SiH3SiH2SiH2 adsorbate on a tetragonal WSi2(112) slab with Si termination and a pre-existing Si adlayer of 14.5 atoms/nm², lateral cell area: 1.24 nm²
functional: rev-vdW-DF2
remark: this method missed its lab check on clean surfaces; an adsorbed state may be short-lived; the search may have missed a lower arrangement of the layer
formation energy relative to SiH4(g) and H2(g): -1.13 eV
shift in adsorption energy vs. the clean surface (positive if weaker): -0.06 eV

interstitial oxygen near the 4H-SiC(1-100)/SiO2 interface, 0.0 Å into the 4H-SiC from interface 2, bonded to 2 Si at charge +1, bonded to 2 Si at charge -2, Fermi level at the VBM of 4H-SiC, against O2 molecules
functional: HISS
remark: one site in one model; its rebonding leaves an atom further out short of a bond; its depth differs with its charge; not checked against measurements
formation energy (q = -1): 3.09 eV

O vacancy near the amorphous Y2O3/amorphous SiO2 interface, depth 3.7 Å in a-Y2O3 from interface 1, site with 3 Y bonds, Fermi level at the a-Y2O3 valence-band maximum, referenced to O2 molecules
functional: HISS
remark: one site in one model; a lower structure may be missing; not checked against measurements
formation energy (q = +2): -2.32 eV

F on O's site in amorphous In-Ga oxide (In:Ga = 1:1), at an O site originally bonded to Ga at 1.88 Å, Ga at 1.90 Å, In at 2.18 Å, Fermi level at the conduction band minimum, against ½F2 and ½O2
functional: HSE06 (relaxed in HSE06)
remark: a learned potential made the glass; not checked against measurements; one site in one model; a lower form exists; may include the glass's own relaxation; it settled at another place or with other bonds
defect formation energy, q = +1: -0.83 eV

CH3CH(CH2)N* on Co/Si-terminated CoSi2(110)
functional: optB88-vdW//rev-vdW-DF2
remark: the same calculation in rev-vdW-DF2 missed its lab check
formation energy E_f with respect to gaseous CH4, NH3 and H2: 1.62 eV

Cl interstitial in amorphous Ga-Zn-O (Ga:Zn = 2:1), site where it sits as a chloride ion in charge state -1, Cl bonded to Zn at 2.25 Å and Ga at 2.55 Å, EF at the CBM, relative to ½Cl2
functional: r2SCAN
remark: a learned potential made the glass; not checked against measurements; one site in one model; includes a lasting rearrangement of the glass
defect formation energy, q = -1: -1.37 eV

interstitial hydrogen near the SiO2-on-Si0.75Ge0.25(001) interface, Si0.75Ge0.25 strained to Si, 0.6 Å into the amorphous SiO2 from interface 1, bonded to 1 Si at charge +1, bonded to 1 Si at charge -1, Fermi level at the VBM of Si0.75Ge0.25, against H2 molecules
functional: r2SCAN
remark: one site in one model; includes a wider rearrangement of the stack; not checked against measurements
formation energy (q = +1): -0.14 eV

CH3CHCH/NiSi(010) (Ni/Si-terminated, axis convention b < a < c)
functional: RPBE//rev-vdW-DF2
remark: the same calculation in rev-vdW-DF2 missed its lab check
formation energy relative to CH4(g) and H2(g): 2.87 eV